Formula, System, Method, Remark, Result
"aqueous Ga(OH)2(H2O)-NHGa(OH)2(H2O) + HCl reaction (Ga–N cleavage, GaN cluster model)", "reactants plus 3 explicit H2O, preformed etchant complex conc. 1 M, incoming group attaches to the metal first", PBE0-D3(BJ)/SMD//B3LYP-D4, "this method missed its lab check; the metal has fewer neighbors than in many solids, so may react far more easily than its film; the metal may hold too few waters; ωB97M-V's barriers on metals are below measured ones; forms with a further bridge, which can be much lower, were left out", "Gibbs energy barrier at 25 °C (largest rise from the reactants or any minimum reached first) 60.7 kJ/mol; log10 of the Eyring rate per bond in s⁻¹ (25 °C, 1 mol/L of preassociated etchant) 2.2"
acid hydrolysis of the Si–Br bond in SiH3-Br by aqueous H3O⁺, "3 additional explicit water molecules, 1 M etchant, associative mechanism", r2SCAN-D4/SMD//B3LYP-D4, "this method missed its lab check; rough, as its top isn't a saddle; probably too high, as the hydronium must stay beside the bond", "Gibbs energy barrier at 25 °C (largest rise from the reactants or any minimum reached first) 54.3 kJ/mol; log10 of the Eyring rate per bond in s⁻¹ (25 °C, 1 mol/L of etchant) 3.3"
cleavage of the Hf–O bond of the hafnium silicate cluster model Hf(OH)3-OSi(OH)3 by OH⁻ in water, "1 M etchant, +3 explicit H2O, hydrolytic cleavage", PBE0-D3(BJ)/SMD//B3LYP-D4, "this method missed its lab check; the metal has fewer neighbors than in many solids, so may react far more easily than its film; the metal may hold too few waters; ωB97M-V's barriers on metals are below measured ones; forms with a further bridge, which can be much lower, were left out", "Gibbs energy barrier at 25 °C (largest rise from the reactants or any minimum reached first) 45.3 kJ/mol; log10 of the Eyring rate per bond in s⁻¹ (25 °C, 1 mol/L of etchant) 4.9"
"aqueous HF etch step on SiN_x (cage cluster Si4(NH)6, Si-N bond broken at corner SiH-NH, other corners H-passivated)", "3 additional explicit water molecules, 1 M etchant, associative mechanism", r2SCAN-D4/SMD//B3LYP-D4, this method missed its lab check; ωB97M-V's Si-N barriers are far below those from measured etch rates, "Gibbs energy barrier at 25 °C (largest rise from the reactants or any minimum reached first) 18.3 kJ/mol; log10 of the Eyring rate per bond in s⁻¹ (25 °C, 1 mol/L of etchant) 9.6"
cleavage of the Ga–N bond by aqueous Cl⁻ in the Ga(OH)2(H2O)-NHGa(OH)2(H2O) cluster model of GaN, "with 3 extra explicit water molecules and 1 M etchant, via a direct route with no adduct, other than the lowest route identified", PBE0-D3(BJ)/SMD//B3LYP-D4, "this method missed its lab check; the metal has fewer neighbors than in many solids, so may react far more easily than its film; the metal may hold too few waters; ωB97M-V's barriers on metals are below measured ones; forms with a further bridge, which can be much lower, were left out", Gibbs energy barrier at 25 °C (largest rise from the reactants or any minimum reached first) 57.3 kJ/mol
Si-Si bond cleavage in Si(OH)F2-SiH3 (a cluster model of silicon) by HF in aqueous solution, "associative alternative to the lowest reaction path identified, at 1 M etchant with 3 more explicit waters", PBE0-D3(BJ)/SMD//B3LYP-D4, this method missed its lab check, Gibbs energy barrier at 25 °C (largest rise from the reactants or any minimum reached first) 97.0 kJ/mol
Si–N bond cleavage in the silicon oxynitride cluster model Si(NHSiH3)(OSiH3)(OH)-NHSiH3 by HF2⁻ in aqueous solution, "associative alternative to the lowest reaction path identified, at 1 M etchant with 3 more explicit waters", ωB97M-V/C-PCM//B3LYP-D4, this method missed its lab check; ωB97M-V's Si-N barriers are far below those from measured etch rates, Gibbs energy barrier at 25 °C (largest rise from the reactants or any minimum reached first) 50.6 kJ/mol
OH⁻-mediated Ge–Si bond breaking with N(CH3)4⁺ participation in the SiGe model compound Ge(SiH3)(OH)2-SiH3 in water, "associative mechanism, 3 additional explicit waters, preformed etchant complex at 1 mol/L", ωB97M-V/SMD//B3LYP-D4, this method missed its lab check; ωB97M-V's barriers for Ge and SiGe are far above those from measured etch rates, "Gibbs energy barrier at 25 °C (largest rise from the reactants or any minimum reached first) 68.1 kJ/mol; log10 of the Eyring rate per bond in s⁻¹ (25 °C, 1 mol/L of preassociated etchant) 0.9"
Ti–O bond cleavage in Ti(OH)3-OTi(OH)3 (TiO2 cluster model) by HO2⁻ in aqueous solution with the anion's O–O bond left intact, "pathway with the entering group first bound to the metal, at 1 M etchant with 3 more explicit waters", LC-ωPBE-D3(BJ)/SMD//B3LYP-D4, "this method missed its lab check; the metal has fewer neighbors than in many solids, so may react far more easily than its film; the metal may hold too few waters; ωB97M-V's barriers on metals are below measured ones; forms with a further bridge, which can be much lower, were left out", "Gibbs energy barrier at 25 °C (largest rise from the reactants or any minimum reached first) 43.1 kJ/mol; log10 of the Eyring rate per bond in s⁻¹ (25 °C, 1 mol/L of etchant) 5.2"
"Si-N bond breaking by H2O (NH3-assisted, aqueous, Si3N4 cluster model SiF3-N(SiH3)2)", "associative alternative to the lowest reaction path identified, at 1 M etchant with 3 more explicit waters", r2SCAN-D4/SMD//B3LYP-D4, this method missed its lab check; ωB97M-V's Si-N barriers are far below those from measured etch rates, Gibbs energy barrier at 25 °C (largest rise from the reactants or any minimum reached first) 45.9 kJ/mol
aqueous cleavage of the Si-N bond of Si(NH2)3-NHSiH3 (a cluster model of silicon nitride) by acetic acid, "associative alternative to the lowest reaction path identified, at 1 M etchant with 3 more explicit waters", ωB97M-V/C-PCM//B3LYP-D4, this method missed its lab check; ωB97M-V's Si-N barriers are far below those from measured etch rates, Gibbs energy barrier at 25 °C (largest rise from the reactants or any minimum reached first) 104.5 kJ/mol
aqueous cleavage of the Ge-O bond of Ge(GeH3)3-OH (a cluster model of germanium) by HF with H3O⁺, "associative mechanism, 3 additional explicit waters, preformed etchant complex at 1 mol/L", ωB97M-V/C-PCM//B3LYP-D4, this method missed its lab check, "Gibbs energy barrier at 25 °C (largest rise from the reactants or any minimum reached first) 20.8 kJ/mol; log10 of the Eyring rate per bond in s⁻¹ (25 °C, 1 mol/L of preassociated etchant) 9.1"
the aqueous cleavage of the Ga-P bond of GaCl2(H2O)-PH2 (a cluster model of GaP) by HCl, "3 further explicit waters, etchant at 1 mol/L, its parts already together, a path on which the metal first binds the new group", ωB97M-V/SMD//B3LYP-D4, "this method missed its lab check; the metal has fewer neighbors than in many solids, so may react far more easily than its film; the metal may hold too few waters; ωB97M-V's barriers on metals are below measured ones", "Gibbs energy barrier at 25 °C (largest rise from the reactants or any minimum reached first) 39.0 kJ/mol; log10 of the Eyring rate per bond in s⁻¹ (25 °C, 1 mol/L of preassociated etchant) 6.0"
aqueous cleavage of the B-O bond of [B(OH)F2-OSiH3]⁻ (a cluster model of borosilicate glass) by HF, "3 extra explicit H2O, [etchant] = 1 M, dissociative mechanism", ωB97M-V/C-PCM//B3LYP-D4, "this method missed its lab check; rough, as its top isn't a saddle", "Gibbs energy barrier at 25 °C (largest rise from the reactants or any minimum reached first) 73.7 kJ/mol; log10 of the Eyring rate per bond in s⁻¹ (25 °C, 1 mol/L of etchant) -0.1"
aqueous cleavage of the Si-N bond of Si(SiH3)(NH2)2-NHSiH3 (a cluster model of silicon-rich nitride) by HF, "3 additional explicit water molecules, 1 M etchant, associative mechanism, second alternative to the lowest pathway found", ωB97M-V/C-PCM//B3LYP-D4, this method missed its lab check; ωB97M-V's Si-N barriers are far below those from measured etch rates, Gibbs energy barrier at 25 °C (largest rise from the reactants or any minimum reached first) 73.2 kJ/mol
the aqueous cleavage of the Si-O bond of Si(OH)3-OH by HF, "no further explicit waters, etchant at 1 mol/L, an alternative to the lowest path found, associative path", LC-ωPBE-D3(BJ)/SMD//B3LYP-D4, this method missed its lab check, Gibbs energy barrier at 25 °C (largest rise from the reactants or any minimum reached first) 97.2 kJ/mol